Compound & Symmetry & Case & Theory & Result \\
\hline
Al$_2$B$_5$N$_7$ & Cm, no. 8 & - & DFT (LDA) & computed max. energy gap near E$_F$ 1.802 eV; computed electronic gap between occupied and empty levels 1.802 eV \\
La$_6$RhCo$_2$ & P$\bar{3}$1m, no. 162 & (11$\bar{2}$0) face, 3.5 Å film & AM05 & electronic DOS in a window of about ±0.2 eV centered on the Fermi energy 1.370 states/eV per atom \\